Simulation summary

LiNbTe2 (space group P63/mmc) was studied in DFT (PBEsol) (remark: without LO-TO splitting), where its ω_max(Γ) equals 348 cm^-1.
Within PET-OMAD-S (machine-learned potential), PdGa2Br4Cl2 (space group I4/mmm) (remark: without LO-TO splitting) is found to have an ω_max(Γ) of 353 cm^-1.